Computed values

Calculations on the etch step (*NH)2(*O)SiF + CH3F(g) → (*NH)(*O)SiF2 + *NH(CH3) (CH3F breaking the Si-N back bond; NH in place of two of the site's O neighbours) on α-cristobalite SiO2(101) with 4.9 single Si-OH groups per nm² (1.63 nm² cell) with transition-state theory on HSE06-D3(BJ)//r2SCAN+rVV10 (remark: r2SCAN+rVV10 missed its lab check on barriers; a lower path may exist) yield a log10(rate/s⁻¹) per free site, from the gas at 1 Torr and 25 °C of -46.9, a log10(rate/s⁻¹) per free site, from the gas at 1 Torr and 250 °C of -26.1, a log10(rate/s⁻¹) per free site, from the gas at 1 Torr and 600 °C of -14.9, a log10 k (k in s⁻¹) at 25 °C, starting from the adsorbed state of -44.1, a log10 k (k in s⁻¹) at 250 °C, starting from the adsorbed state of -20.4 and a log10 k (k in s⁻¹) at 600 °C, starting from the adsorbed state of -7.8.
Calculations on an isolated pair of neutral K and Bi atoms (lowest electronic state found, head-on collision, by centre-of-mass energy) with scalar-relativistic LDA (remark: not checked against measurements; lacks spin-orbit coupling, which matters here) yield a closest-approach distance at 1 eV of 2.299 Å, a closest-approach distance at 3 eV of 2.079 Å, a closest-approach distance at 10 eV of 1.781 Å, a closest-approach distance at 30 eV of 1.495 Å and a closest-approach distance at 100 eV of 1.175 Å.
Calculations on the gas-phase reaction Hf(N(CH3)2)3Cp → HfH(N(CH3)2)2Cp + CH3NCH2 with RPBE//PBE0-D3(BJ) (remark: the same calculation in ωB97M-V missed its lab check on main-group barriers) yield an enthalpy of activation at 298 K for a single step of 195.2 kJ/mol.
With HSE06-D3(BJ)//r2SCAN+rVV10, we obtain for the ligand transfer O* + Htfac → O-H* + tfac* (tfac = trifluoroacetylacetonate), which hands tfac to a top In atom (originally bonded to 5 O) on (111)-oriented bixbyite In2O3 with a clean surface (1.78 nm² cell) (remark: not checked against measurements) an adsorption energy before reaction (negative if bound) of -1.20 eV, a reaction energy ΔE_r from the isolated reactants to the product of -1.49 eV and a reaction energy (from the separated reactants to the product, in the surface's lowest form found) of -2.04 eV.
Calculations on polar orthorhombic ZrO2 (space group 29) with cation-site Cd at 9.38% and compensating O vacancies on 4.69% of the O sublattice (stress-free, one quasi-random Zr29Cd3O61 cell) with r2SCAN+rVV10 (remark: the polar phase is strongly distorted) yield a mean Bader net atomic charge on cadmium of 1.35 e, a mean Bader net atomic charge on zirconium of 2.68 e and a mean Bader net atomic charge on oxygen of -1.34 e.
Calculations on F on O's site in amorphous In-Ga-Zn oxide (In:Ga:Zn = 10:1:1) (at an O site originally bonded to Ga at 1.86 Å, In at 2.18 Å, In at 2.24 Å, In at 2.28 Å) with HISS (remark: a learned potential made the glass; not checked against measurements; one site in one model; includes a lasting rearrangement of the glass) yield a reaction energy for filling the oxygen vacancy with ½F2 (charge state 0 → +1, Fermi level at the CBM, negative if favorable) of -4.97 eV and a reaction energy for filling the oxygen vacancy with ½F2 (charge state +2 → +1, Fermi level at the CBM, negative if favorable) of -5.17 eV.
With r2SCAN+rVV10 on rev-vdW-DF2 geometries, we obtain for an ordered monolayer of the phosphonic acid C11H25O3P (R-PO(OH)2 → RPO3H* + ½ H2, R = undecyl) on pristine TiN(100) (3.74 molecules per nm², 1 per cell) (remark: not checked against measurements) a reaction energy per molecule relative to the uncoated surface and gas-phase molecules (negative = favorable) of -4.23 eV and a WF of the uncoated surface of 2.80 eV.
With transition-state theory on optB88-vdW//r2SCAN+rVV10, we obtain for dicarbonyl(cyclopentadienyl)cobalt adsorbed on a full inhibitor layer of butanethiol (bound by BuSH → C4H9S* + ½ H2; 5.7 per nm²), less one molecule per cell, on bare Ru(0001) (1.57 nm² cell, gas at 10 Pa) (remark: not checked against measurements; it binds more strongly between the inhibitors; rates may be too high at low temperature; with estimated vibrations) a log10 of the equilibrium fractional coverage by the intact molecule at 250 °C, ignoring reactions of -6.9.
With r2SCAN ΔSCF, we obtain for an O atom (neighbours Ga at 1.83 Å (which has 4 O), Ga at 1.85 Å (4 O), Ga at 2.12 Å (5 O); 3.38 Å from the defect) at an O vacancy holding one H (charge -1; as H on metal; the missing O was bonded to 3 Ga; nearest metals Ga at 1.8 Å, Ga at 1.9 Å, Ga at 2.4 Å, Ga at 3.3 Å and Ga at 3.6 Å) in am-Ga2O3 (remark: not checked against measurements; a learned potential made the glass; metals trap two of the electrons, and in HSE06 such forms are almost never as stable as charge +1; without the cell's charged background, about 0.2 eV higher per unit of positive charge) an O 1s core-level shift (CLS) from the mean O binding energy in the pristine film of 0.28 eV.
Calculations on the reaction OH* + aniline → NHPh* + H2O on β-Si3N4(0001) with surface group densities of 6.0 nm⁻² (OH) and 6.0 nm⁻² (NH) (1.50 nm² cell, gas at 10 Pa) with transition-state theory on ωB97M-V//r2SCAN+rVV10 (remark: r2SCAN+rVV10 missed its lab check on sticking probabilities; the slab has a lower form) yield a log10 of the net rate per site in s⁻¹ at 150 °C, ignoring competing reactions of -23.4, a log10 of the net rate per site in s⁻¹ at 250 °C, ignoring competing reactions of -19.2, a log10 of the net rate per site in s⁻¹ at 350 °C, ignoring competing reactions of -16.3 and a log10 of the net rate per site in s⁻¹ at 450 °C, ignoring competing reactions of -14.2.
With HSE06-D3(BJ)//r2SCAN+rVV10, we obtain for the reaction PH2(tBu) → PH(tBu)* + H* (PH2(tBu) = (tert-butyl)phosphine) on clean (100) surface of Si0.5Ge0.5 with p(2×2) ordering of buckled dimers (1.22 nm² cell) (remark: r2SCAN+rVV10 missed its lab check on barriers; a lower path may exist; one random arrangement of the alloy) a surface reaction barrier starting from the adsorbed state of 1.02 eV and an apparent barrier (transition state vs. separated reactants) of -0.96 eV.
With PBEsol, we obtain for Ti(0001)-supported Sn3 cluster (lowest flat-lying form) (remark: the program warned about an electronic state; the slab's magnetism may be an artefact) a minimum intra-cluster Sn-Sn bond length of 3.13 Å, a minimum distance to surface Ti atoms of 2.71 Å, a Hirshfeld-partitioned net spin moment on the supported cluster of 0.0 μ_B and an energy to detach the cluster from the support with its shape held frozen (positive if bound) of 8.47 eV.
Calculations on gaseous SbCl2(NMe2) with PBE0-D3(BJ) yield a molecular dipole moment of 3.30 D, an E(HOMO) of -6.98 eV, a calculated ΔE_HOMO-LUMO of 5.47 eV, a zero-point energy (ZPE) of 221.0 kJ/mol, a standard molar entropy at 298 K of 410 J/(mol K) and a harmonic frequency of the strongest IR band of 981 cm⁻¹.
Calculations on the niobium–carbon complex (Nb_Hf–C_O) in monoclinic hafnia (charge +3, at a 3-fold site of O, C1 symmetry, local vibrational mode: the only one) with r²SCAN (remark: its lab check passed, but had no case like this; the structure may be metastable in r2SCAN) yield a harmonic wavenumber of 921 cm⁻¹ and a harmonic vibrational wavenumber after ¹²C → ¹³C isotopic substitution of the defect's C of 892 cm⁻¹.
Calculations on an isolated pair of neutral B and Ti atoms (lowest electronic state found) with scalar-relativistic r2SCAN yield an E_HOMO at R = 0.1 Å of -3.58 eV, an E_HOMO at R = 0.125 Å of -2.80 eV, an E_HOMO at R = 0.15 Å of -2.39 eV, an E_HOMO at R = 0.2 Å of -2.19 eV, an E_HOMO at R = 0.25 Å of -4.48 eV and an E_HOMO at R = 0.3 Å of -4.45 eV.
Calculations on Al in place of an interfacial Ni atom in the NiAl(110)/Ru(0001) coincidence cell (one antisite atom per 0.93 nm², matched at 8:15 surface cells, rotated by 30°, Ru strained by -0.2% and -2.2%) with r²SCAN (remark: this method missed its lab check; an idealized interface, with no sites tried inside the Ru; the conductor would break within itself first) yield a Rice–Wang work-of-separation change per antisite atom with the antisite on the Ru fracture surface, negative if embrittling of 0.46 eV and a change in the work of separation per area (antisite atom on the Ru fracture surface) of 0.08 J/m².
With rev-vdW-DF2 with HSE06 band edges, we obtain for the phosphorus interstitial (P_i) in tetragonal perovskite BTO (with the pure elements as reservoirs) (remark: the perfect host is probably unstable at 0 K; a lower state may be missing; an unsure finite-size correction; not checked against measurements) a defect formation energy at mid-gap of 0.98 eV and an energetically most favorable charge state, Fermi level halfway between VBM and CBM of 5 e.
With r2SCAN+rVV10, we obtain for a lone Ru adatom at a square-microfaceted A step on Co(0001) an energy at the lower step edge relative to the terrace of -0.717 eV.
Calculations on Al(C2H5)3(ads) on (Al,Ni)-terminated NiAl(110) with Cl preadsorbed at 6.4 nm⁻² (0.94 nm² cell) with optB88-vdW//rev-vdW-DF2 (remark: the same calculation in rev-vdW-DF2 missed its lab check on clean surfaces; the layer rearranges into a higher form than its reference, and a lower one may exist; it may split as it lands; the search may have missed a lower arrangement of the layer) yield an adsorption energy, with more negative values meaning stronger binding of -0.97 eV.
Calculations on Al(CH3)BrCl on Al-terminated Al3Ti(110) with detailed balance with unit sticking on optB88-vdW//rev-vdW-DF2 (remark: the same calculation in rev-vdW-DF2 missed its lab check on binding energies) yield a log10 of the desorption rate constant in s⁻¹ at 200 °C of -1.2, a log10 of the desorption rate constant in s⁻¹ at 300 °C of 2.0 and a log10 of the desorption rate constant in s⁻¹ at 400 °C of 4.2.
Calculations on a single Ir adatom on clean NiSi(010) (Pnma setting with b as the shortest axis) with rev-vdW-DF2 (remark: the same calculation in r2SCAN+rVV10 missed its lab check on metal adatoms; the adatom is metastable, as it's lower once it enters or rearranges the surface; the thin slab distorts; the surface is metastable, as it has a lower form) yield an adatom binding energy relative to the free atom (negative = bound) of -8.197 eV.
With r²SCAN, we obtain for an O atom (bonded to 2 Ga and 2 Zn; 3.98 Å from the defect) at an O vacancy (charge 0; the missing O was bonded to 2 In, 1 Ga and 1 Zn; nearest metals In at 1.9 Å, Zn at 2.0 Å, Ga at 2.0 Å, In at 2.1 Å and Zn at 3.3 Å) in am-InGaZnO4 (remark: such values missed their lab check; a learned potential made the glass; the sign means little, as η is near 1) a ¹⁷O QCC (C_Q) of -2.81 MHz and a quadrupolar asymmetry parameter η_Q of 0.99.
With PBE0-D3(BJ), we obtain for the gas-phase reaction Al(CH3)ClI → AlI + CH3Cl (remark: not checked against measurements) a ΔH_rxn at 298 K of 290.7 kJ/mol and a ΔS at 298 K and 1 bar of 115 J/(mol K).
Calculations on PtAl2 (space group Fm-3m) (fluorite-type structure, in tension along [110], other stresses relaxed) with r²SCAN yield a Pt-Al bond length (most elongated bond of this type) under a tensile strain of 12.5% of 2.709 Å, a Pt-Al bond length (most elongated bond of this type) under a tensile strain of 15% of 2.750 Å and a Pt-Al bond length (most elongated bond of this type) under a tensile strain of 17.5% of 2.794 Å.
Calculations on a C atom (bonded to 3 H and C) of gaseous propionic acid (EtCOOH) (isolated molecule) with r2SCAN+rVV10 yield an interatomic distance between bonded C and H atoms of 1.09 Å and a bond distance R(C–C) of 1.52 Å.
With r2SCAN+rVV10, we obtain for a loss peak (mostly the Si-H stretch of SiH bonded to three Si) in the infrared difference spectrum (after less before, reacting groups only, field normal to the surface, 20 cm-1 line width) of the step N-H* + HfCl4 → N-HfCl3* + HCl on Si(100)-(2×1), with one NH2 and one H on each dimer, and every NH2 on the same side of the row (1.2 nm² cell) (remark: the product may have lower forms) a harmonic wavenumber of 2127 cm⁻¹.
Calculations on the second intermediate in the aqueous cleavage of the Zr-O bond of Zr(OH)3-OSi(OH)3 (a cluster model of a silicate of Zr) by HCl (3 further explicit waters, etchant at 1 mol/L, its parts already together, a path on which the metal first binds the new group; at this point: with the bond whole and a new group other than water on the metal) with B3LYP-D4/C-PCM yield a Zr–O(leaving group) distance of 2.351 Å, a zirconium–chlorine distance in the new bond of 2.565 Å and an entering group–reaction centre–leaving group bond angle of 85 °.
With RPBE ΔSCF on r2SCAN+rVV10 geometries, we obtain for a C atom (bonded to 3 H and C; one of 3 alike) of intact adsorbed tBuCOOH on clean (111) surface of copper (coverage 1.14 per nm²) (remark: not checked against measurements; the hole is probably overscreened in this small cell) a core-level C 1s binding-energy shift (relative to C bonded to 3 H and C in gaseous tBuCOOH, after adding the adsorbate-free surface's work function) of -0.86 eV.
Calculations on diffusion of the interstitial H along the Σ3 (111)[1-10] symmetric tilt grain boundary in CsCl-type RuAl with PBEsol (remark: not checked against measurements) yield a segregation energy of the defect from the RuAl lattice interior (negative = trapped at the boundary) of -0.10 eV.
With rev-vdW-DF2, we obtain for HCO(ads) → CO(ads) + H(ads) on Si-terminated tetragonal MoSi2(112) a breaking C-H bond distance at the TS of 1.51 Å, a ν‡ (magnitude of the imaginary frequency, fixed slab) of 579 cm⁻¹, a net adsorbate charge at the transition state from Bader analysis of -0.76 e and a zero-point vibrational energy correction to the forward reaction barrier of -0.17 eV.
With HISS, we obtain for substitutional beryllium on the carbon site (Be_C) in 4H-silicon carbide (on the quasi-cubic site of C, net spin 0 μB at charge +2 and 1 μB at charge +1, in a metastable form at charge +1) (remark: it has rearranged away from the named sites; one charge is never the lowest (negative U); such values missed their lab check) a luminescence band width at 0 K for capture of an electron by the defect with charge +2 of 0.39 eV and an emission FWHM at 0 K for hole capture in charge state +1 of 0.41 eV.
Calculations on tetragonal (P42/nmc) ZrO2 with Si on 6.25% of the cation sites (clamped to the polar phase's (111) plane at -3% biaxial strain, in its own lowest orientation, one quasi-random Zr30Si2O64 cell) with LDA (remark: the same calculation in r2SCAN+rVV10 missed its lab check; the tetragonal cell is distorted, and is tetragonal only on average) yield an energy relative to the antipolar Pbca film of -90.8 meV per formula unit.